Computed values

## titanium disilicide (TiSi2) (Fddd), isolated 0.87 nm thick (111) slab, shortest axis a, longest axis c, slab of 14 atomic planes terminated by Si on both sides, cut 0.28 Å above the next Si plane, top face carrying an ordered F layer at 4.4 atoms nm⁻², at 300 K with current in the [1-10] direction
RPBE on rescaled r2SCAN geometries results
remark: not checked against measurements
width-normalised ballistic conductance for a chemical potential shift of -0.2 eV: 3.61 G₀/nm
width-normalised ballistic conductance for a chemical potential shift of -0.1 eV: 3.88 G₀/nm
width-normalised ballistic conductance for a chemical potential shift of +0.1 eV: 3.57 G₀/nm
width-normalised ballistic conductance for a chemical potential shift of +0.2 eV: 2.81 G₀/nm

## Cu (Fm-3m), free-standing 1.07 nm thick (100) film, 6 atomic layers, with 7.8 N atoms/nm² adsorbed in an ordered layer on the top face, 300 K, current along [001]
r2SCAN results
remark: not checked against measurements; the adsorbed layer is unstable against desorbing as molecules
ballistic conductance divided by width (G_b/W): 9.10 G₀/nm
Sharvin conductance per unit cross section G_Sh/A: 0.657 ×10¹⁵ S/m²
area-normalized ballistic conductance relative to bulk: 0.594
ratio of electrical conductivity to that of the bulk for a common constant relaxation time: 0.469
ballistic conductance normalised by that of the bare film for the same transport direction: 0.647

## Cu3Al (Pmmn), free-standing 0.64 nm thick (010) film, with the a axis shorter than b, 5 atomic layers, both faces Al/Cu-terminated, 300 K, current along [001]
r2SCAN results
remark: not checked against measurements
width-normalised ballistic conductance for a chemical potential shift of -0.2 eV: 8.38 G₀/nm
width-normalised ballistic conductance for a chemical potential shift of -0.1 eV: 8.51 G₀/nm
width-normalised ballistic conductance for a chemical potential shift of +0.1 eV: 7.11 G₀/nm
width-normalised ballistic conductance for a chemical potential shift of +0.2 eV: 7.30 G₀/nm

## Os2Al3 (I4/mmm), free-standing 2.83 nm thick (001) film, 20 atomic layers, both faces Al-terminated and cut 1.26 Å above the next Os layer, 300 K, current along [010]
PBEsol on rescaled r2SCAN geometries results
remark: not checked against measurements
width-normalised ballistic conductance for a chemical potential shift of -0.2 eV: 27.9 G₀/nm
width-normalised ballistic conductance for a chemical potential shift of -0.1 eV: 22.7 G₀/nm
width-normalised ballistic conductance for a chemical potential shift of +0.1 eV: 17.5 G₀/nm
width-normalised ballistic conductance for a chemical potential shift of +0.2 eV: 15.6 G₀/nm

## zirconium disilicide (ZrSi2) (Cmcm), isolated 1.91 nm thick (110) slab, 32-layer slab, Si-terminated on both sides, outermost Si–Si interlayer spacing 0.37 Å before relaxation, transport along [001] at 300 K
PBEsol + non-self-consistent spin-orbit coupling on rescaled r2SCAN geometries results
remark: not checked against measurements
ballistic conductance divided by width (G_b/W): 5.60 G₀/nm
Sharvin conductance per unit cross section G_Sh/A: 0.229 ×10¹⁵ S/m²
area-normalized ballistic conductance relative to bulk: 0.608
ratio of electrical conductivity to that of the bulk for a common constant relaxation time: 0.323

## TiSi (Pnma), free-standing 2.93 nm thick (100) film, 36 atomic layers, both faces Ti-terminated and cut 0.86 Å above the next Si layer, 300 K, current along [010]
PBEsol on rescaled r2SCAN geometries results
remark: not checked against measurements
width-normalised ballistic conductance for a chemical potential shift of -0.2 eV: 11.3 G₀/nm
width-normalised ballistic conductance for a chemical potential shift of -0.1 eV: 9.29 G₀/nm
width-normalised ballistic conductance for a chemical potential shift of +0.1 eV: 8.22 G₀/nm
width-normalised ballistic conductance for a chemical potential shift of +0.2 eV: 9.89 G₀/nm

## NbAs (I41md), free-standing 1.13 nm thick (112) film, 10 atomic layers, unlike faces with the top one Nb-terminated, with 3.2 O atoms/nm² adsorbed in an ordered layer on the top face, 300 K, current along [1-10]
RPBE on rescaled r2SCAN geometries results
remark: not checked against measurements; functionals differ widely on its moments
width-normalised ballistic conductance for a chemical potential shift of -0.2 eV: 1.15 G₀/nm
width-normalised ballistic conductance for a chemical potential shift of -0.1 eV: 1.32 G₀/nm
width-normalised ballistic conductance for a chemical potential shift of +0.1 eV: 2.03 G₀/nm
width-normalised ballistic conductance for a chemical potential shift of +0.2 eV: 2.83 G₀/nm

## niobium disilicide (NbSi2) (P6_222), isolated 1.1 nm thick (0001) slab, at 300 K, for charge transport in the [10-10] direction in a slab of 5 atomic planes
RPBE on rescaled r2SCAN geometries results
remark: not checked against measurements
width-normalised ballistic conductance for a chemical potential shift of -0.2 eV: 7.29 G₀/nm
width-normalised ballistic conductance for a chemical potential shift of -0.1 eV: 7.71 G₀/nm
width-normalised ballistic conductance for a chemical potential shift of +0.1 eV: 7.26 G₀/nm
width-normalised ballistic conductance for a chemical potential shift of +0.2 eV: 6.64 G₀/nm

## TaSi2 (P6222), free-standing 2.4 nm thick (0001) film, 11 atomic layers, 300 K, current along [11-20]
PBEsol on rescaled r2SCAN geometries results
remark: not checked against measurements
ballistic conductance divided by width (G_b/W): 12.9 G₀/nm
Sharvin conductance per unit cross section G_Sh/A: 0.418 ×10¹⁵ S/m²
area-normalized ballistic conductance relative to bulk: 1.12
ratio of electrical conductivity to that of the bulk for a common constant relaxation time: 0.824

## Ru (P63/mmc), free-standing 0.68 nm thick (11-20) film, 5 atomic layers, with 5 Cl atoms/nm² adsorbed in an ordered layer on the top face, 300 K, current along [0001]
PBEsol on rescaled r2SCAN geometries results
remark: not checked against measurements; functionals differ widely on its moments
ballistic conductance divided by width (G_b/W): 8.91 G₀/nm
Sharvin conductance per unit cross section G_Sh/A: 1.03 ×10¹⁵ S/m²
area-normalized ballistic conductance relative to bulk: 0.606
ratio of electrical conductivity to that of the bulk for a common constant relaxation time: 0.211
ballistic conductance normalised by that of the bare film for the same transport direction: 0.718

## PtAl2 (Fm-3m), free-standing 0.21 nm thick (110) film, 1 atomic layer, 300 K, current along [001]
PBEsol on rescaled r2SCAN geometries results
remark: not checked against measurements
ballistic conductance divided by width (G_b/W): 2.67 G₀/nm
Sharvin conductance per unit cross section G_Sh/A: 0.991 ×10¹⁵ S/m²
area-normalized ballistic conductance relative to bulk: 1.08
ratio of electrical conductivity to that of the bulk for a common constant relaxation time: 0.843

## Ni-Al compound Ni2Al3 (P-3m1), isolated 1.8 nm thick (10-10) slab, 16 atomic layers, Al-terminated on both sides, T = 300 K, transport along [0001]
r2SCAN results
remark: not checked against measurements
width-normalised ballistic conductance for a chemical potential shift of -0.2 eV: 8.71 G₀/nm
width-normalised ballistic conductance for a chemical potential shift of -0.1 eV: 7.79 G₀/nm
width-normalised ballistic conductance for a chemical potential shift of +0.1 eV: 7.86 G₀/nm
width-normalised ballistic conductance for a chemical potential shift of +0.2 eV: 8.19 G₀/nm

## zirconium trialuminide (Al3Zr) (I4/mmm), isolated 5.38 nm thick (001) slab, D0₂₃-type film of 37 atomic planes, Al termination on both sides, surface cut 2.14 Å above the first Al/Zr plane beneath, T = 300 K, I ∥ [110]
RPBE on rescaled r2SCAN geometries results
remark: not checked against measurements
ballistic conductance divided by width (G_b/W): 29.9 G₀/nm
Sharvin conductance per unit cross section G_Sh/A: 0.426 ×10¹⁵ S/m²
area-normalized ballistic conductance relative to bulk: 1.01
ratio of electrical conductivity to that of the bulk for a common constant relaxation time: 0.942

## hafnium nitride (HfN) (Fm-3m), isolated 0.68 nm thick (100) slab, at 300 K, for charge transport in the [001] direction in a slab of 3 atomic planes
PBEsol on rescaled r2SCAN geometries results
remark: not checked against measurements
width-normalised ballistic conductance for a chemical potential shift of -0.2 eV: 6.36 G₀/nm
width-normalised ballistic conductance for a chemical potential shift of -0.1 eV: 7.03 G₀/nm
width-normalised ballistic conductance for a chemical potential shift of +0.1 eV: 8.42 G₀/nm
width-normalised ballistic conductance for a chemical potential shift of +0.2 eV: 8.50 G₀/nm

## TaC (Fm-3m), free-standing 2.9 nm thick (100) film, 13 atomic layers, 300 K, current along [001]
RPBE on rescaled r2SCAN geometries results
remark: not checked against measurements
ballistic conductance divided by width (G_b/W): 33.9 G₀/nm
Sharvin conductance per unit cross section G_Sh/A: 0.898 ×10¹⁵ S/m²
area-normalized ballistic conductance relative to bulk: 0.967
ratio of electrical conductivity to that of the bulk for a common constant relaxation time: 0.885

## tantalum nitride (TaN) (Fm-3m), isolated 0.88 nm thick (100) slab, at 300 K, for charge transport in the [001] direction in a slab of 4 atomic planes
r2SCAN results
remark: not checked against measurements
ballistic conductance divided by width (G_b/W): 14.4 G₀/nm
Sharvin conductance per unit cross section G_Sh/A: 1.27 ×10¹⁵ S/m²
area-normalized ballistic conductance relative to bulk: 0.856
ratio of electrical conductivity to that of the bulk for a common constant relaxation time: 0.804

## tungsten carbide (WC) (P-6m2), isolated 1.28 nm thick (0001) slab, 9 atomic layers thick, W-terminated top and bottom, top side covered with 6.8 ordered H adatoms per nm², current in the [1-100] direction at 300 K
PBEsol + non-self-consistent spin-orbit coupling on rescaled r2SCAN geometries results
remark: not checked against measurements
ballistic conductance divided by width (G_b/W): 7.25 G₀/nm
Sharvin conductance per unit cross section G_Sh/A: 0.442 ×10¹⁵ S/m²
area-normalized ballistic conductance relative to bulk: 1.48
ratio of electrical conductivity to that of the bulk for a common constant relaxation time: 1.25
ballistic conductance normalised by that of the bare film for the same transport direction: 1.03

## Al-Ir compound Al3Ir (P6_3/mmc), isolated 0.77 nm thick (0001) slab, 6-atomic-layer slab, Al-terminated on both sides, unrelaxed spacing of 1.32 Å to the subsurface Al/Ir layer, T = 300 K, transport along [1-100]
RPBE on rescaled r2SCAN geometries results
remark: not checked against measurements
width-normalised ballistic conductance for a chemical potential shift of -0.2 eV: 5.09 G₀/nm
width-normalised ballistic conductance for a chemical potential shift of -0.1 eV: 5.80 G₀/nm
width-normalised ballistic conductance for a chemical potential shift of +0.1 eV: 5.14 G₀/nm
width-normalised ballistic conductance for a chemical potential shift of +0.2 eV: 4.72 G₀/nm

## OsAl (Pm-3m), free-standing 1.91 nm thick (110) film, 9 atomic layers, 300 K, current along [1-10]
PBEsol on rescaled r2SCAN geometries results
remark: not checked against measurements
width-normalised ballistic conductance for a chemical potential shift of -0.2 eV: 24.7 G₀/nm
width-normalised ballistic conductance for a chemical potential shift of -0.1 eV: 24.0 G₀/nm
width-normalised ballistic conductance for a chemical potential shift of +0.1 eV: 22.0 G₀/nm
width-normalised ballistic conductance for a chemical potential shift of +0.2 eV: 20.7 G₀/nm

## molybdenum (Mo) (Im-3m), isolated 1.18 nm thick (111) slab, thickness: 13 atomic layers, top-side adsorbate: ordered H at 5.8 atoms/nm², temperature: 300 K, transport direction: [10-1]
RPBE on rescaled r2SCAN geometries results
remark: not checked against measurements
ballistic conductance divided by width (G_b/W): 6.67 G₀/nm
Sharvin conductance per unit cross section G_Sh/A: 0.434 ×10¹⁵ S/m²
area-normalized ballistic conductance relative to bulk: 0.371
ratio of electrical conductivity to that of the bulk for a common constant relaxation time: 0.107
ballistic conductance normalised by that of the bare film for the same transport direction: 0.859

## molybdenum phosphide (MoP) (P-6m2), isolated 3.02 nm thick (0001) slab, 19 atomic layers thick, Mo-terminated top and bottom, top side covered with 5.5 ordered F adatoms per nm², current in the [11-20] direction at 300 K
PBEsol on rescaled r2SCAN geometries results
remark: not checked against measurements
width-normalised ballistic conductance for a chemical potential shift of -0.2 eV: 21.7 G₀/nm
width-normalised ballistic conductance for a chemical potential shift of -0.1 eV: 22.0 G₀/nm
width-normalised ballistic conductance for a chemical potential shift of +0.1 eV: 21.2 G₀/nm
width-normalised ballistic conductance for a chemical potential shift of +0.2 eV: 20.5 G₀/nm

## Al2Sc (Fd-3m), free-standing 0.62 nm thick (110) film, 5 atomic layers, both faces Al-terminated, 300 K, current along [001]
r2SCAN results
remark: not checked against measurements; magnetic here, unlike the bulk, perhaps spuriously; functionals differ widely on its moments
ballistic conductance divided by width (G_b/W): 5.09 G₀/nm
Sharvin conductance per unit cross section G_Sh/A: 0.632 ×10¹⁵ S/m²
area-normalized ballistic conductance relative to bulk: 1.18
ratio of electrical conductivity to that of the bulk for a common constant relaxation time: 1.04
majority-spin fraction of the ballistic conductance: 41 %

## rhenium (Re) (P6_3/mmc), isolated 0.42 nm thick (10-11) slab, 4 atomic layers thick, both Re surface layers 0.35 Å above the subsurface layer as cut, current in the [1-210] direction at 300 K
PBEsol + non-self-consistent spin-orbit coupling on rescaled r2SCAN geometries results
remark: not checked against measurements; very sensitive to the Fermi level
width-normalised ballistic conductance for a chemical potential shift of -0.2 eV: 8.08 G₀/nm
width-normalised ballistic conductance for a chemical potential shift of -0.1 eV: 7.78 G₀/nm
width-normalised ballistic conductance for a chemical potential shift of +0.1 eV: 6.21 G₀/nm
width-normalised ballistic conductance for a chemical potential shift of +0.2 eV: 7.75 G₀/nm

## Co (P63/mmc), free-standing 3.96 nm thick (0001) film, 20 atomic layers, 300 K, current along [11-20]
RPBE on rescaled PBEsol geometries results
remark: not checked against measurements
ballistic conductance divided by width (G_b/W): 55.4 G₀/nm
Sharvin conductance per unit cross section G_Sh/A: 1.06 ×10¹⁵ S/m²
area-normalized ballistic conductance relative to bulk: 0.992
ratio of electrical conductivity to that of the bulk for a common constant relaxation time: 1.00
majority-spin fraction of the ballistic conductance: 46 %